According to HSE06-D3(BJ)//r²SCAN+rVV10, the etch step (*Ge)(*GeH)GeF2 + HCl(g) → (*Ge)GeClF2 + *GeH2 (HCl breaking the Ge-Ge chain bond; once the site has reacted with 1 HF) on (110)-oriented germanium in which every top surface atom carries one H atom (simulation cell of 1.36 nm²) (remark: not checked against measurements) has an E_ads of the reactant (negative if bound) of -0.30 eV, an energy of the product state with respect to the non-interacting reactants of 0.40 eV and an energy of reaction from isolated reactants to product at the most favorable site sampled of 0.11 eV.